DFT results

Ca3LaPt4 in P4/mmm, No. 123
functional: r2SCAN
colour CIELAB (L*): 82
colour CIELAB (a*): -1
colour CIELAB (b*): 11
colour CIELAB (C*): 11